First-principles data

Task: estimate the GGA-PBEsol result for Hg2 S7 Zn5 [I-4m2].
Answer: V/N 20.8 Å³/atom